Computed values

gaseous SnMe2(iPr)⁻, singlet, anion of: isopropyldimethyltin by ωB97X-D3(BJ) → shortest Sn-C distance (center to ligand) 2.230 Å, longest Sn-C distance (center to ligand) 2.240 Å, C-Sn-C angle 93 degrees
wurtzite-type GaN with calcium substituted on 8.33% and zirconium on 8.33% of the cation sites, (0001)-oriented film at +2% biaxial strain, single Ga40Ca4Zr4N48 special quasirandom structure, monodomain by PBEsol (remark: the same calculation in r2SCAN+rVV10 missed its lab check) → piezoelectric constant d33,f of a clamped film (along its normal) 6.14 pm/V
bare NiAl(110), C atom (bonded to 2 H and 2 C) of intact adsorbed CpH, coverage 1.08 per nm² by RPBE ΔSCF on r2SCAN+rVV10 geometries (remark: its lab check passed, but had no case like this) → core-level C 1s binding energy (from the Fermi level, calibrated to one measured line) 284.89 eV
mono-F-terminated Si(111), one F per top-layer Si, etch step (*Si)2SiF2 → the surface without it + SiF2(g) (SiF2 leaving; once the site has reacted with 1 F2), A = 1.15 nm² per surface cell by HSE06-D3(BJ)//r2SCAN+rVV10 (remark: not checked against measurements; an adsorbed atom starts beneath the surface; other bonds change too) → reaction energy (to the adsorbed products, before desorption) 2.32 eV